1. alpha-Ge, Sn_Ge–V_Ge, at the measured lattice, charge -2, atom: Ge with 3 Ge at 2.46 to 2.50 Å and 1 Sn at 2.85 Å, 2.3 Å from the defect: r2SCAN Bader charge of Ge (ground state) -0.08 e, change in the Bader charge of Ge (from the perfect crystal) -0.08 e